Formula; System; Theory; Remark; F 1s core ionization energy (relative to the vacuum level of the surface with no adsorbate, calibrated using one experimental peak) [eV]
bare monoclinic HfO2(-111); "F atom (bonded to B, and to Hf of the surface; one of 2 alike) of intact adsorbed BF3, coverage 0.76 per nm²"; HSE06 ΔSCF on r2SCAN+rVV10 geometries; its lab check passed, but had no case like this; 691.35